Computed values

Formula, Case, Functional, Remark, Segregation-induced change in GB specific resistance [fΩ m²], Areal resistance [fΩ m²], Average reflection probability R for electrons incident from the (3 -4 0) grain [%], Average reflection probability R for electrons incident from the (2 -11 10) grain [%], Conductance per area from the Landauer formula [×10¹⁵ S/m²]
interstitial O at the asymmetric 52.2° grain boundary (3 -4 0)/(2 -11 10) (Σ75) in bcc Mo, "site ranked 104 of 142 from the most stable by a learned potential, 0.67 solute atoms per nm²", PBEsol + Landauer transport, the same calculation in r2SCAN missed its lab check on pure metals' clean boundaries, 0.040, 0.946, 53.8, 53.2, 0.5654